First-principles data

PBE run on Mn2BiSbO6 (R3, #146), ferromagnetic finished: volume per atom = 13 Å³/atom